{"compound": "S₂₄Sc₄Zr₉", "space_group": "#162", "method": "r2SCAN+rVV10", "calculated density [g/cm³]": 3.46, "energy relative to the most stable decomposition products [meV per atom]": 30, "atomisation energy per atom [eV/atom]": 5.78}
{"compound": "BTa", "space_group": "#62", "method": "DFT-r2SCAN", "E_form [eV/atom]": -0.88}